rev-vdW-DF2 gives dissociation of adsorbed CH$_3$OH into adsorbed CH$_3$ and OH on Ru(10-15) with 1.8 cyclopentadienyl (Cp) per nm² already adsorbed (1.69 nm² cell) a C-O distance in the transition state (breaking bond) of 1.96 Å, a magnitude of the transition state's imaginary frequency (rigid slab) of 587 cm-1, a net Bader charge on the adsorbate in the transition state of -0.27 e and a zero-point correction to the forward barrier of -0.11 eV.
rev-vdW-DF2 predicts that dissociation of adsorbed HCOOH into adsorbed HCO and OH on Rh(111) with 1.9 cyclopentadienyl (Cp) per nm² already adsorbed (1.57 nm² cell) has a C-O distance in the transition state (breaking bond) of 1.99 Å, a magnitude of the transition state's imaginary frequency (rigid slab) of 251 cm-1, a net Bader charge on the adsorbate in the transition state of -0.65 e and a zero-point correction to the forward barrier of -0.04 eV.